compound & case & method & remark & initial-state Al 2p binding-energy shift from the perfect crystal (mean over 2 atoms 2.1 Å from the defect's centre) [eV] & initial-state Al 2p binding-energy shift from the perfect crystal (mean over 2 atoms 2.2 Å from the defect's centre) [eV] \\
\hline
alpha-aluminum oxide & P incorporated on the O sublattice, charge -1 & DFT (r2SCAN) & such values missed their lab check, which had only other elements & -1.21 & -1.08 \\